Simulation summary

HCO* → CH* + O* on the Ni/Si-terminated NiSi(010) surface (lattice parameters b < a < c) by rev-vdW-DF2 => length of the breaking C-O bond in the transition state 2.13 Å, rigid-slab imaginary frequency at the first-order saddle point, given as a positive number 307 cm^-1, net Bader charge of the adsorbate at the transition state -2.10 e, E_ZPE(TS) − E_ZPE(IS) -0.08 eV
O-transfer step from adsorbed CCO to the Co(0001) surface, CCO* → C2* + O* by rev-vdW-DF2 => length of the breaking C-O bond in the transition state 1.77 Å, rigid-slab imaginary frequency at the first-order saddle point, given as a positive number 495 cm^-1, net Bader charge of the adsorbate at the transition state -1.48 e, E_ZPE(TS) − E_ZPE(IS) -0.09 eV
dissociation of adsorbed CO2 into adsorbed CO and O on Mo/Si-terminated tetragonal MoSi2(110) by rev-vdW-DF2 => length of the breaking C-O bond in the transition state 2.19 Å, rigid-slab imaginary frequency at the first-order saddle point, given as a positive number 38 cm^-1, net Bader charge of the adsorbate at the transition state -2.18 e, E_ZPE(TS) − E_ZPE(IS) -0.05 eV
the reaction CHCHO* → C2H2* + O* on Mo(110) by rev-vdW-DF2 => length of the breaking C-O bond in the transition state 1.64 Å, rigid-slab imaginary frequency at the first-order saddle point, given as a positive number 333 cm^-1, net Bader charge of the adsorbate at the transition state -1.64 e, E_ZPE(TS) − E_ZPE(IS) -0.08 eV
surface reaction CO(a) → C(a) + O(a) on the Ru(10-15) facet by rev-vdW-DF2 => length of the breaking C-O bond in the transition state 1.93 Å, rigid-slab imaginary frequency at the first-order saddle point, given as a positive number 385 cm^-1, net Bader charge of the adsorbate at the transition state -1.19 e, E_ZPE(TS) − E_ZPE(IS) -0.04 eV
the reaction CH3CH(CH3)NC(CH3)NC(CH3)2O* → CH3CH(CH3)NC(CH3)NC(CH3)CH3* + O* on Cu(111) by rev-vdW-DF2 => length of the breaking C-O bond in the transition state 2.08 Å, rigid-slab imaginary frequency at the first-order saddle point, given as a positive number 154 cm^-1, net Bader charge of the adsorbate at the transition state -1.00 e, E_ZPE(TS) − E_ZPE(IS) -0.05 eV
reaction CH2OH* → CH2* + OH* on Si/Ti-terminated C54-TiSi2(131) (axes a < b < c) by rev-vdW-DF2 => length of the breaking C-O bond in the transition state 1.86 Å, rigid-slab imaginary frequency at the first-order saddle point, given as a positive number 408 cm^-1, net Bader charge of the adsorbate at the transition state -0.91 e, E_ZPE(TS) − E_ZPE(IS) -0.08 eV
the reaction HCHO* → CH2* + O* on Si-terminated CoSi2(111) by rev-vdW-DF2 => length of the breaking C-O bond in the transition state 1.86 Å, rigid-slab imaginary frequency at the first-order saddle point, given as a positive number 442 cm^-1, net Bader charge of the adsorbate at the transition state -1.59 e, E_ZPE(TS) − E_ZPE(IS) -0.06 eV
decomposition of adsorbed COH to adsorbed OH and adsorbed atomic carbon on Si/Ti-terminated Ti5Si3(0001) by rev-vdW-DF2 (remark: the program warned about an electronic state) => length of the breaking C-O bond in the transition state 1.91 Å, rigid-slab imaginary frequency at the first-order saddle point, given as a positive number 421 cm^-1, E_ZPE(TS) − E_ZPE(IS) -0.07 eV
the reaction CCHCCHCHCHCO* → CCHCHCHCCHC* + O* on Rh(111) by rev-vdW-DF2 => length of the breaking C-O bond in the transition state 1.91 Å, rigid-slab imaginary frequency at the first-order saddle point, given as a positive number 468 cm^-1, net Bader charge of the adsorbate at the transition state -1.25 e, E_ZPE(TS) − E_ZPE(IS) -0.07 eV
reaction dmap* → CH3CHCH2N(CH3)CH3* + O* on Al-terminated θ-CuAl2(001), dmap: 1-dimethylamino-2-propoxide by rev-vdW-DF2 (remark: a structure isn't fully relaxed) => length of the breaking C-O bond in the transition state 2.05 Å, rigid-slab imaginary frequency at the first-order saddle point, given as a positive number 325 cm^-1, net Bader charge of the adsorbate at the transition state -1.57 e, E_ZPE(TS) − E_ZPE(IS) -0.13 eV
surface reaction CH3O* → CH3* + O* on the Si-terminated PtSi(011) surface (axes b < a < c) by rev-vdW-DF2 => length of the breaking C-O bond in the transition state 2.12 Å, rigid-slab imaginary frequency at the first-order saddle point, given as a positive number 602 cm^-1, net Bader charge of the adsorbate at the transition state -1.04 e, E_ZPE(TS) − E_ZPE(IS) -0.08 eV
CH2OH* fragmentation step giving CH2* + OH* on a CoSi(100) slab with an Co/Si mixed termination by rev-vdW-DF2 => length of the breaking C-O bond in the transition state 1.90 Å, rigid-slab imaginary frequency at the first-order saddle point, given as a positive number 289 cm^-1, net Bader charge of the adsorbate at the transition state -0.65 e, E_ZPE(TS) − E_ZPE(IS) -0.09 eV
splitting of COOH* into co-products CO* and OH* on the (111) face of nickel by rev-vdW-DF2 => length of the breaking C-O bond in the transition state 1.76 Å, rigid-slab imaginary frequency at the first-order saddle point, given as a positive number 295 cm^-1, net Bader charge of the adsorbate at the transition state -0.48 e, E_ZPE(TS) − E_ZPE(IS) -0.08 eV
*CHOH → *CH + *OH on the Si-terminated (111) facet of NiSi2 by rev-vdW-DF2 => length of the breaking C-O bond in the transition state 1.93 Å, rigid-slab imaginary frequency at the first-order saddle point, given as a positive number 390 cm^-1, net Bader charge of the adsorbate at the transition state -1.32 e, E_ZPE(TS) − E_ZPE(IS) -0.07 eV
COOH(ads) → CO(ads) + OH(ads) on ScSi(010) (Sc/Si termination, cell axes c < a < b) by rev-vdW-DF2 (remark: the saddle is mainly another motion than the bond's breaking) => length of the breaking C-O bond in the transition state 1.45 Å, rigid-slab imaginary frequency at the first-order saddle point, given as a positive number 127 cm^-1, net Bader charge of the adsorbate at the transition state -0.79 e, E_ZPE(TS) − E_ZPE(IS) -0.04 eV
dissociation of CH3O* into CH3* and O* on N-terminated ε-TaN(10-11) by rev-vdW-DF2 => length of the breaking C-O bond in the transition state 1.88 Å, rigid-slab imaginary frequency at the first-order saddle point, given as a positive number 624 cm^-1, net Bader charge of the adsorbate at the transition state -0.91 e, E_ZPE(TS) − E_ZPE(IS) -0.12 eV
elementary step CO_ads → C_ads + O_ads at the Si-terminated NbSi2(10-12) surface by rev-vdW-DF2 => length of the breaking C-O bond in the transition state 1.76 Å, rigid-slab imaginary frequency at the first-order saddle point, given as a positive number 442 cm^-1, net Bader charge of the adsorbate at the transition state -2.36 e, E_ZPE(TS) − E_ZPE(IS) -0.06 eV
splitting of CH2OH* into co-products CH2* and OH* on the (211) face of iridium by rev-vdW-DF2 => length of the breaking C-O bond in the transition state 2.15 Å, rigid-slab imaginary frequency at the first-order saddle point, given as a positive number 256 cm^-1, net Bader charge of the adsorbate at the transition state -0.31 e, E_ZPE(TS) − E_ZPE(IS) -0.11 eV
*CH2OH → *CH2 + *OH on the Si-terminated (110) facet of Mo3Si by rev-vdW-DF2 => length of the breaking C-O bond in the transition state 1.92 Å, rigid-slab imaginary frequency at the first-order saddle point, given as a positive number 333 cm^-1, net Bader charge of the adsorbate at the transition state -0.78 e, E_ZPE(TS) − E_ZPE(IS) -0.09 eV
acetylacetonate dissociation into CH3CCHC(CH3)O and O on the Al/Rh-terminated (110) surface of RhAl, acac: acetylacetonate by rev-vdW-DF2 => length of the breaking C-O bond in the transition state 1.95 Å, rigid-slab imaginary frequency at the first-order saddle point, given as a positive number 349 cm^-1, net Bader charge of the adsorbate at the transition state -2.08 e, E_ZPE(TS) − E_ZPE(IS) -0.06 eV
surface decomposition of CH3CCC(CH3)O* to CH3CCCCH3* + O* on the Al termination of RuAl(100) by rev-vdW-DF2 => length of the breaking C-O bond in the transition state 1.91 Å, rigid-slab imaginary frequency at the first-order saddle point, given as a positive number 230 cm^-1, net Bader charge of the adsorbate at the transition state -3.08 e, E_ZPE(TS) − E_ZPE(IS) -0.08 eV
dissociation of adsorbed COOH into adsorbed CO and OH on the Si-terminated (112) surface of tetragonal WSi2 by rev-vdW-DF2 => length of the breaking C-O bond in the transition state 1.69 Å, rigid-slab imaginary frequency at the first-order saddle point, given as a positive number 245 cm^-1, net Bader charge of the adsorbate at the transition state -0.89 e, E_ZPE(TS) − E_ZPE(IS) -0.06 eV
the reaction CH2OH* → CH2* + OH* on Si-terminated TaSi2(10-12) by rev-vdW-DF2 => length of the breaking C-O bond in the transition state 1.84 Å, rigid-slab imaginary frequency at the first-order saddle point, given as a positive number 364 cm^-1, net Bader charge of the adsorbate at the transition state -0.85 e, E_ZPE(TS) − E_ZPE(IS) -0.08 eV